Computed values

We ran LAK on r2SCAN geometries on an O atom (neighbours Ga at 1.86 Å (which has 4 O), Ga at 1.98 Å (5 O), In at 2.17 Å (6 O); 2.86 Å from the defect) at an O vacancy with one H 3.0 Å away (charge 0; as H on metal; the missing O was bonded to 3 Ga; the metals nearest to the vacant site are Ga at 1.6 Å, Ga at 1.8 Å, Ga at 2.2 Å, Ga at 3.5 Å and Ga at 3.5 Å) in a-In-Ga-O (cation ratio In:Ga = 1:5) (remark: a learned potential made the glass; this form is never the stable one in HSE06) and found that its net s spin on the atom (in its PAW sphere) is 0.008 electrons and its net p spin on the atom (in its PAW sphere) is 0.098 electrons.
We ran r2SCAN with HSE06 band edges on an interstitial Ag atom (Ag$_{\mathrm{i}}$) in hexagonal InN (remark: a lower state may be missing; this method missed its lab check) and found that its highest stable charge is 1 e and its lowest stable charge is 0.00 e.
When tetragonal MgF$_2$ in P4$_2$/mnm (rutile structure, uniaxial tensile stress along [100]) is calculated with DFT-r2SCAN, the lowest phonon frequency (over a small supercell's wavevectors without the translations, negative if imaginary, at 22.5% tensile strain) is 2.29 THz.
When the reaction 31 Ni(Me-amd)2(g) + 12 SiHCl3(g) → Ni31Si12(s) + 62 CH3NC(CH3)NCH2(g) + 19 H2(g) + 36 HCl(g) (Me-amd: N,N'-dimethylacetamidinate) is calculated with RPBE//rev-vdW-DF2 (remark: this method missed its lab check, putting depositions too far uphill), the electronic reaction energy is 51.51 eV, the reaction free energy with each gas at 1 bar (200 °C) is -10.04 eV, the reaction free energy with each gas at 1 bar (300 °C) is -20.79 eV and the reaction free energy with each gas at 1 bar (400 °C) is -31.58 eV.
We ran PBEsol on r2SCAN geometries on vacancy-assisted Cd migration in cubic Al$_3$Sc in Pm$\bar{3}$m (replacing aluminum, with an aluminum-site vacancy as its partner) (remark: not checked against measurements; activation energies built on it missed their lab check) and found that its migration barrier (in all three dimensions) is 1.00 eV and its top of the highest hop in which the guest moves (above the lowest guest-vacancy pair) is 0.84 eV.
We ran LDA on r2SCAN+rVV10 geometries on an unsupported w-ZnO(0001) film (P6_3mc, 6 cation layers) (2×2 lateral cell of 36 Å², positive face decorated with NH$_2$⁻ and negative face with H⁺, 1 per face per cell) (remark: not checked against measurements; unsure, as the film's gap is nearly or fully closed in r2SCAN+rVV10; sensitive to the arrangement of H) and found that its vacuum level at the polarization's positive face minus that at its negative face is -3.36 eV.
When a Mo substitutional on In (Mo$_{\mathrm{In}}$) in zinc-blende InP in F$\bar{4}$3m (total magnetic moment 2 μB for q = +1 and 1 μB for q = 0) is calculated with HSE06 + one-dimensional multiphonon theory (remark: other routes probably dominate; such values missed their lab check badly, and real capture can be far faster), the direct multiphonon capture cross-section at 300 K (electron capture at charge +1) is 7.2e-21 cm², the direct multiphonon capture cross-section at 150 K (electron capture at charge +1) is 3.4e-21 cm², the direct multiphonon capture cross-section at 450 K (electron capture at charge +1) is 1.1e-20 cm², the direct multiphonon capture coefficient at 300 K (electron capture at charge +1) is 2.9e-13 cm³/s and the activation energy of the capture cross-section near 300 K (electron capture at charge +1) is 0.03 eV.
When a cluster of 2 Nb atoms on adsorbate-free Si(100) in the p(2×2) buckled-dimer reconstruction (lowest-energy structure found, unreacted with the surface) is calculated with rev-vdW-DF2 (remark: the same calculation in r2SCAN+rVV10 missed its lab check; may include a change of the surface itself; the intact adatom is only metastable; rests on an intact structure that is metastable against reacting with the surface), the binding energy per atom against isolated adatoms (positive if bound) is -0.09 eV and the energy to detach one atom as an isolated adatom is -0.18 eV.
We ran DFT-r2SCAN on Bi migration by the vacancy mechanism in MoP in P-6m2 (on Mo's site, paired with a vacancy of Mo) (remark: this method missed its lab check; a structure wasn't relaxed in its final electronic state; a saddle isn't fully relaxed; an upper bound) and found that its activation energy of diffusion at a fixed vacancy concentration is 3.42 eV.
When a surface Ta atom (bonded to 10 Ta, and to O and Ru of the adsorbate; 0.1 Å above the adsorbate-free surface's top heavy atom) beside reacted RuO4 (split into ORu (on Ta) and 3 × O (on Ta)) on clean Ta(110) (coverage = 0.81/nm2) is calculated with PBEsol ΔSCF on r2SCAN+rVV10 geometries (remark: its lab check passed, but had no case like this; other products may be lower), the core-level Ta 4f7/2 binding energy (from the Fermi level, calibrated to one measured line) is 22.37 eV and the core-level Ta 4f7/2 binding-energy shift (relative to the substrate's own line) is 0.80 eV.
When CHCHCH(ads) → C$_2$H$_2$(ads) + CH(ads) on Pt(111) is calculated with non-spin-polarized r2SCAN+rVV10//rev-vdW-DF2 (remark: the same calculation in rev-vdW-DF2 missed its lab check; these minima needn't be the lowest), the forward barrier from the local minimum just before the transition state is 1.142 eV and the reverse barrier from the local minimum just after the transition state is 1.398 eV.
We ran DFT-r2SCAN on tin interstitial in amorphous Ta$_{50}$C$_{25}$N$_{25}$ (inserted into the largest voids, then relaxed, average over sites) (remark: this method missed its lab check; a learned potential made the glass; other atoms move most in some hops; a lower path may be missing; an estimate, as the glass settled further at some sites; the glass settled further at some sites; single hops understate the barrier to diffusion) and found that its solution energy at the easiest hop's saddle (against bulk Sn) is 4.23 eV.
We ran RPBE on rescaled r2SCAN geometries on an added oxygen atom in amorphous Ta$_{50}$Si$_{20}$N$_{30}$ (without zero-point correction, top of the lowest-barrier long-range migration path in one cell, tantalum neighbors at 1.96, 1.96 and 1.97 Å) (remark: not checked against measurements; the glass itself settled at a site, which makes this unsure; a site's energy may be too low, if the glass itself settled; a most stable site has a host atom moved to another place, and a lower one may have been missed; for H in metallic glasses such barriers are mostly above the measured ones; a learned potential made the glass) and found that its activation energy of diffusion is 2.47 eV.
When a Ga atom (bonded to 6 O; 3.01 Å from the defect) at an O vacancy holding one H (charge -1; as H on metal; the missing O was bonded to 3 Ga; nearest metals Ga at 1.9 Å, Ga at 2.0 Å, Ga at 2.2 Å, Ga at 3.0 Å and Ga at 3.2 Å) in Ga$_2$O$_3$ in the amorphous phase is calculated with LAK on r2SCAN geometries (remark: such values missed their lab check; a learned potential made the glass; metals trap two of the electrons), the quadrupole coupling C_Q of ⁷¹Ga is 14.2 MHz.
When a Zn atom (with a share of the trapped electrons; neighbours O at 1.94, 1.97 and 2.12 Å; nearest metal Ga at 2.47 Å; 1.73 Å from the defect) at an O vacancy holding one H (charge -1; as H on metal; the missing O was bonded to 1 In, 1 Ga and 1 Zn; nearest metals Ga at 1.5 Å, Zn at 1.7 Å, In at 2.3 Å, Zn at 3.0 Å and Zn at 3.3 Å) in reduced-density amorphous InGaZnO$_4$ (ρ = 5.24 g cm⁻³) is calculated with LAK ΔSCF on r2SCAN geometries (remark: not checked against measurements; a learned potential made the glass; it may ionize in a larger cell; metals trap two of the electrons, and in HSE06 such forms are almost never as stable as charge +1; without the cell's charged background, about 0.2 eV higher per unit of positive charge), the core-level Zn 2p binding-energy shift (relative to its element's mean in the defect-free film) is -0.60 eV.
We ran r2SCAN-D4/SMD//B3LYP-D4 on Ge(GeH$_3$)$_2$(OH)-GeH$_3$ + HF + H$_3$O⁺ in water, Ge-Ge bond cleavage (cluster model of germanium) (associative mechanism, 3 additional explicit waters, preformed etchant complex at 1 mol/L) (remark: this method missed its lab check) and found that its Gibbs energy of the reactant complex relative to the separated reactants (25 °C) is 9.6 kJ/mol, its Gibbs energy of the first intermediate relative to the separated reactants (adduct, 25 °C) is 12.0 kJ/mol, its Gibbs energy of the second transition state relative to the separated reactants (Ge-Ge breaks, 25 °C) is 150.4 kJ/mol, its Gibbs energy of the second intermediate relative to the separated reactants (with the bond broken and a new group on the center, 25 °C) is 135.5 kJ/mol, its Gibbs energy of the third transition state relative to the separated reactants (2 H transfers, 25 °C) is 135.4 kJ/mol and its Gibbs energy of the product complex relative to the separated reactants (25 °C) is 5.6 kJ/mol.